First-principles data

Within SevenNet-0 (machine-learned potential), trigonal InPO4 (space group P3121, trigonal) is found to have a formation energy per atom of -2.0 eV atom⁻¹.
tetragonal Pt3Pd3Sb2 (space group I-4m2, tetragonal) was studied in MACE-MPA-0 (machine-learned potential), where its formation energy per atom equals -0.3 eV atom⁻¹.
Within PW91, MgCu2-type LaAl2 is found to have a formation energy per atom of -0.5 eV atom⁻¹. Experimentally, it has a formation enthalpy of -36 kcal/mol (298 K).
Within PET-MAD-S 1.6 (machine-learned potential), HgZnSe2 (space group P63mc) is found to have a formation energy per atom of -0.5 eV atom⁻¹.
Within optB86b-vdW, monoclinic SiC (space group Cm, monoclinic) is found to have a formation energy per atom of 0.0 eV atom⁻¹. In experiments on SiC (phase not stated), the formation enthalpy is -65.3 kJ/mol (298 K).
Within GGA-PBEsol, hexagonal AuNiIn (space group P63/mmc, hexagonal) is found to have a formation energy per atom of -0.1 eV atom⁻¹.
hexagonal MnRh6Co (space group P-6m2, hexagonal) was studied in GGA-PBE, where its formation energy per atom equals 0.0 eV atom⁻¹.
hexagonal Fe3Pd (space group P-6m2, hexagonal) was studied in r²SCAN (remark: doubtful: it includes the strain energy of another functional's geometry), where its formation energy per atom equals 0.2 eV atom⁻¹.
InBP2 (space group P-3m1) was studied in r²SCAN (remark: doubtful: it includes the strain energy of another functional's geometry), where its formation energy per atom equals 0.3 eV atom⁻¹.
Within PET-MAD-S 1.6 (machine-learned potential), B2NP (space group R3m) is found to have a formation energy per atom of -0.3 eV atom⁻¹.
Rb2Co3ZrF12 (space group R-3m) was studied in PBE+U, where its formation energy per atom equals -3.0 eV atom⁻¹.
orthorhombic SrBaMn2O5 (space group Pmmm, orthorhombic) was studied in GGA-PBE (remark: doubtful: it includes the strain energy of another functional's geometry), where its formation energy per atom equals -2.2 eV atom⁻¹.
cubic CdO (space group Fm-3m, cubic) was studied in MS2 (remark: doubtful: it includes the strain energy of another functional's geometry), where its formation energy per atom equals -1.0 eV atom⁻¹. When it is measured, the formation enthalpy is -258 kJ/mol (298 K).
rhombohedral MgAg4Cd2Sn (space group R-3m, rhombohedral) was studied in GGA-PBE, where its formation energy per atom equals -0.1 eV atom⁻¹.
Within TPSS, SnWS2Se2 (space group P3m1) (remark: doubtful: it includes the strain energy of another functional's geometry) is found to have a formation energy per atom of -0.3 eV atom⁻¹.
cubic Cr4AlS8 (space group F-43m, cubic) was studied in PET-OMat-S (machine-learned potential), where its formation energy per atom equals -0.8 eV atom⁻¹.